Simulation summary

| Crystal | Symmetry | Case | Method | Remark | Result |
|---|---|---|---|---|---|
| a 4-atom Mn cluster on Pt(111) | - | lowest form found, unreacted with the surface | RPBE | the same calculation in r2SCAN+rVV10 missed its lab check | binding energy per atom against isolated adatoms (positive if bound) -0.08 eV; energy to detach one atom as an isolated adatom -0.14 eV; binding energy per atom against free atoms (positive if bound) 3.45 eV; energy to split into adsorbed clusters of 2 and 2 atoms -0.03 eV |
| reactant complex of the gas-phase abstraction Nb((CH3)3CN)(N(CH3)2)3 + OH → Nb((CH3)3CN)(CH3NCH2)(N(CH3)2)2 + H2O | - | spin doublet | ωB97X-D3(BJ) | - | entropy at 298 K and 1 bar relative to the separated reactants -132.9 J/(mol K); Nb-O distance (additional bond between the two reactants) 1.99 Å; Nb-O Mayer bond order (additional bond between the two reactants) 0.92; total Hirshfeld charge on the first reactant's atoms 0.27 e; net spin population on the first reactant's atoms 1.00 |
| monoclinic HfO2 | P21/c | Al on Hf's site next to Al on Hf's site, charge -1, spin 1/2, about C1 symmetry, nucleus: O with 1 Al at 1.92 Å and 1 Hf at 2.18 Å, with the most spin | PBEsol on HSE06 geometries | this charge is never the stable one | isotropic ¹⁷O hyperfine coupling a -36.5 MHz; axial ¹⁷O hyperfine coupling b (A∥ = a + 2b) -89.4 MHz; quadrupole coupling eQVzz/h of ¹⁷O -9.32 MHz; net spin on the atom (in its Voronoi cell) 0.594 electrons |
| a-InZnO (In:Zn = 1:1) | - | In atom (bonded to 6 O at 2.09 to 2.30 Å), defect-free, melt-quenched sample 6 | r²SCAN with semicore states | such values missed their lab check, which had only other elements; a learned potential made the glass | quadrupole coupling C_Q of ¹¹⁵In -162 MHz |
| β-Ga₂O₃ | C2/m, monoclinic | lithium substitutional on gallium next to a tin substitutional on gallium, charge 0, spin 1/2, on the Ga site with 6 O at a mean 2.00 Å and the Ga site with 6 O at a mean 2.00 Å, about C1 symmetry, nucleus: O with 2 Ga at 1.80 Å and 1 Li at 1.97 Å, 2.91 Å from the atom with the most spin | HSE06 hybrid DFT | - | principal ¹⁷O hyperfine value (smallest in size) -2.75 MHz; principal ¹⁷O hyperfine value (middle in size) -2.96 MHz; principal ¹⁷O hyperfine value (largest in size) -20.8 MHz; core-polarization part of the isotropic ¹⁷O hyperfine coupling 4.77 MHz |
| (110) surface of aluminum, initially bare, with 8.9 fluorine atoms added per square nanometer | - | recoil ejection of AlF from the surface, kick along the outward normal to the group AlF as a whole with ligands that it shared with its neighbours, which has 7 Al-Al and 1 F-Al bonds to the surface and whose Al lies 4.31 Å below the highest atom, 0.90 nm² cell at 0 K | r2SCAN meta-GGA | - | mean length of its Al-Al bonds to the surface (before the kick) 2.79 Å; length of its F-Al bond to the surface (before the kick) 1.80 Å; Al-F bond length within the group (before the kick) 1.84 Å; total Bader charge of the group (before the kick) -0.51 e; Bader charge of the kicked Al (before the kick) 0.41 e; mean Bader charge of the Al bonded to it (before the kick) 0.40 e |
| amorphous In-Zn oxide (In:Zn = 1:2) | - | O atom (neighbours Zn at 1.95 Å (which has 5 O), Zn at 1.95 Å (4 O), Zn at 2.01 Å (5 O), In at 2.11 Å (5 O); 3.52 Å from the defect) at an O vacancy holding one H (charge +1; as H on metal; the missing O was bonded to 1 In and 3 Zn; nearest metals Zn at 1.7 Å, Zn at 2.0 Å, Zn at 2.3 Å, In at 2.8 Å and In at 3.1 Å) | HSE06 on r²SCAN geometries | such values missed their lab check; a learned potential made the glass; includes a lasting rearrangement of the glass | quadrupole coupling C_Q of ¹⁷O -2.54 MHz; field-gradient asymmetry η 0.81 |
| 4H-SiC | P63mc | interstitial Ag, 4H polytype, charge 0, spin 1/2, about Cs symmetry, nucleus: Si with 4 C at 1.87 to 1.90 Å and 1 Si at 2.55 Å, 2.55 Å from the atom with the most spin, mean of 2 alike | DD-PBE0 on HSE06 geometries | this charge is never the stable one; the isotropic part lacks core polarization | isotropic ²⁹Si hyperfine coupling a -30.2 MHz; axial ²⁹Si hyperfine coupling b (A∥ = a + 2b) -0.54 MHz |
| amorphous InGaZnO4 (cooled at 3 K/ps) | - | O atom (bonded to 2 In, 1 Ga and 1 Zn; 3.84 Å from the defect) at an O vacancy holding one H (charge -1; as H on metal; the missing O was bonded to 1 In, 1 Ga and 2 Zn; nearest metals Zn at 1.3 Å, Ga at 1.9 Å, Zn at 1.9 Å, In at 2.6 Å and Ga at 3.2 Å) | LAK on r²SCAN geometries | such values missed their lab check; a learned potential made the glass; it may ionize in a larger cell; metals trap two of the electrons, and in HSE06 such forms are almost never as stable as charge +1 | quadrupole coupling C_Q of ¹⁷O -2.13 MHz |
| clean Co(0001) surface | - | F atom (in F4W; bonded to W, and to Co of the surface; one of 2 alike) of the adsorbed product of the step WF5* → WF4* + F* (earlier: WF6 dissociates at its bond to F), adsorbate coverage of 1.19 per nm² | r²SCAN ΔSCF on r²SCAN+rVV10 geometries | not checked against measurements; the product may have lower forms | core-level F 1s binding-energy shift (relative to F bonded to W in gaseous WF6, after adding the adsorbate-free surface's work function) -3.75 eV; initial-state part of the F 1s shift (relative to F bonded to W in gaseous WF6, after adding the adsorbate-free surface's work function) -0.81 eV; final-state (screening) part of the F 1s shift (relative to F bonded to W in gaseous WF6, after adding the adsorbate-free surface's work function) -2.94 eV |
| β-Si₃N₄ | P6₃/m, hexagonal | carbon substitutional on silicon next to a carbon substitutional on silicon, μ_tot(q = +1) = 1 μB, μ_tot(q = 0) = 0 μB, q = +1 in a metastable atomic configuration | HSE06 hybrid DFT | the pair isn't bound at some charges | transition level above valence band (+1/0) 0.70 eV; transition level below conduction band (+1/0) 5.07 eV |
| dissociation of adsorbed CH₂NH into CHNH* and H* on Al-terminated ZrAl₃(110) (D0₂₃ structure) | - | - | rev-vdW-DF2 | this method missed its lab check | activation barrier from the adsorbed reactant 0.74 eV; energy of the transition state relative to the gas-phase reactant -1.06 eV |